Calculated properties

Fe1 Np1 O6 Pb1 (space group P-31c) by r2SCAN+U → convex hull distance ΔE<sub>hull</sub> 95 meV/atom, ρ 7.42 g cm⁻³, DFT+SOC formation energy -2.122 eV atom⁻¹
Br6 Na1 Sr1 Y1 (space group P-31c) by r2SCAN+rVV10 → n-type DOS effective mass 6.0 m₀, effective density of states in the conduction band at 300 K 3.7e+20 cm^-3, energy separation between the two lowest conduction bands 0.00 eV, effective mass (holes) 1.9 m₀, hole DOS mass m<sub>dh</sub> 2.3 m₀, VB effective density of states at 300 K 8.8e+19 cm^-3
Ca1 O6 Sn2 Sr1 (space group Pmc2<sub>1</sub>) by r2SCAN shifted to the HSE06 gap → index of refraction for a-polarized light (589 nm) 1.96, refractive index along the b axis at 589 nm 1.97, index of refraction along c at a wavelength of 589 nm 1.96
Cs2 F5 Sb1 (space group Cmcm) by r2SCAN with spin–orbit coupling → spin splitting of the valence band 0.00 meV, linear-in-k valence-band spin-splitting parameter 0.00 eV Å, spin-orbit-induced spin splitting in the conduction band 0.00 meV, SOC-induced spin-splitting parameter α (conduction band) 0.00 eV Å